Computed values

formula, space group, case, theory, remark, result
trimolybdenum silicide, "Pm-3n, no. 223", "interstitial B atom (B_i), another low-energy site, B with 5 Mo and 2 Si neighbors, 1.51 Å from the nearest ideal Mo lattice position", DFT-r2SCAN, -, "B vibrational energy ħω (lowest of three modes, frozen host lattice) 42 meV; second-lowest of the three local vibrational mode energies of B (host atoms fixed) 59 meV; highest of the three localised-mode energies of boron (frozen host) 125 meV"
CoSi, P213, "B trapped at a vacancy of Co, B next to 3 Co and 4 Si", DFT-r2SCAN, -, "B vibrational energy ħω (lowest of three modes, frozen host lattice) 37 meV; second-lowest of the three local vibrational mode energies of B (host atoms fixed) 55 meV; highest of the three localised-mode energies of boron (frozen host) 69 meV"
TiAlN2, "I4_1/amd, no. 141", "interstitial B diffusion, kick-out path (B onto the N site, N ejected), top saddle of the three-dimensional diffusion network, B bonded to 2 N and 1 Al", DFT-r2SCAN, -, vibrational quantum of B for the lower of two modes orthogonal to the reaction coordinate (rigid host) 53 meV; higher vibrational energy ħω of B perpendicular to the migration path (host atoms fixed) 125 meV
ruthenium dioxide, "P4_2/mnm, no. 136", "interstitial B diffusion, highest saddle on the three-dimensional diffusion path, nearest neighbours of B: 4 O, host Ru displaced from lattice positions", DFT-r2SCAN, "run without spin, though r2SCAN would give the crystal moments", vibrational quantum of B for the lower of two modes orthogonal to the reaction coordinate (rigid host) 89 meV; higher vibrational energy ħω of B perpendicular to the migration path (host atoms fixed) 110 meV
Ti2CN, "I4_1/amd, no. 141", "interstitial B atom (B_i), energetically preferred site, B surrounded by 1 N, 2 C and 1 Ti", DFT-r2SCAN, -, "B vibrational energy ħω (lowest of three modes, frozen host lattice) 93 meV; second-lowest of the three local vibrational mode energies of B (host atoms fixed) 95 meV; highest of the three localised-mode energies of boron (frozen host) 102 meV"